Formula & Space group & Case & Method & Remark & Result \\
\hline
ScZrRhCu & F-43m, #216 & under 12 GPa & HSE & - & lowest optical phonon at the zone centre (negative if imaginary) 104.6 cm⁻¹ \\
InAl6N7 & R3m, #160 & under uniaxial strain of -0.5% in the [0001] direction & GGA-PBEsol & - & static dielectric constant 9.2 \\
TiNbSe & P4/nmm, #129 & - & r2SCAN+D3(BJ) & - & volume 18.3 Å³ per atom \\
NiAuIn4 & P4/mmm, #123 & - & r²SCAN & - & calculated band gap 0.00 eV \\
CdSiF6 & R-3, #148 & - & r2SCAN+D3(BJ)-ATM & without LO-TO splitting & highest zone-center phonon frequency 715 cm⁻¹ \\
W2TiMoSe8 & Pmm2, #25 & - & MS-B86bl & doubtful: it includes the strain energy of another functional's geometry & formation energy -0.59 eV per atom \\
rock-salt NbC & - & under uniaxial strain of +1.5% in the [111] direction & GGA-PBEsol & - & density of states within about 0.2 eV of the Fermi level 0.363 states/eV per atom; mean Fermi velocity 8.077 10⁵ m/s; energy relative to the unstrained cell 3.182 meV/atom; uniaxial stress, positive in tension 6.451 GPa \\
Al3AsSb2 & I-4m2 & -3% uniaxial strain along [001] & HSE & - & calculated smallest direct gap 1.507 eV \\